Calculated properties

the transition state for the insertion reaction TiCl4 + SiCl2 → Ti(SiCl3)Cl3 in the gas phase (via the spin-singlet route) was studied in ωB97X-D3(BJ), where its absolute frequency of the imaginary mode equals 25 1/cm and its Σq_Hirshfeld (atoms of reactant 1) equals 0.07 e.
Within ωB97X-D3(BJ), the transition state of the gas-phase oxidative addition Ir(acac)(CO) + H2O → IrH(acac)(OH)(CO) (singlet path; acac: acetylacetonate) is found to have an absolute frequency of the imaginary mode of 1151 1/cm and a Σq_Hirshfeld (atoms of reactant 1) of 0.07 e.